DFT results

Formula, Space group, System, Theory, Remark, Result
Mo, "Im3̄m, #229", "substrate-free layer, 0.89 nm thick, parallel to the (110) plane, 4 atomic layers, 300 K, current along [001]", PBEsol + non-self-consistent spin-orbit coupling on rescaled r2SCAN geometries, not checked against measurements, conductance per unit width in the ballistic limit 19.8 G₀/nm; G_ballistic/A 1.73 ×10¹⁵ S/m²; bulk-normalized ballistic conductance per area 1.34; σ/σ_bulk in the constant relaxation time approximation with τ = τ_bulk 1.11
NiSi, Pnma, "free-standing 1.84 nm thick (010) film, 11 atomic layers, with 3.5 N atoms/nm² adsorbed in an ordered layer on the top face, 300 K, current along [100]", PBEsol on rescaled r2SCAN geometries, not checked against measurements, ballistic conductance per unit width at E − E_F = -0.2 eV 11.3 G₀/nm; ballistic conductance per unit width at E − E_F = -0.1 eV 11.2 G₀/nm; ballistic conductance per unit width at E − E_F = +0.1 eV 12.1 G₀/nm; ballistic conductance per unit width at E − E_F = +0.2 eV 12.8 G₀/nm